Cu2HfTe3 [No. 12] | r2SCAN+rVV10 | compression modulus: 53 GPa
CuNOF4 [I4cm] | the Bethe-Salpeter equation for an X-ray absorption spectrum (on r2SCAN's bands) | BSE-calculated cross-section σ at the first peak of the oxygen K-edge NEXAFS spectrum: 9.93 Mb
MgSiN2 [Pna21] | r2SCAN | total (electronic + ionic) dielectric constant: 8.9
GeMgPt [No. 62] | r2SCAN | logarithmically averaged phonon energy ħω_log: 9.4 meV | London magnetic penetration depth of the defect-free crystal from r2SCAN: 47 nm | coherence length ξ of the defect-free superconductor calculated with the r2SCAN functional: 904 nm | electron–phonon coupling constant times mean square phonon energy in r2SCAN: 107 meV²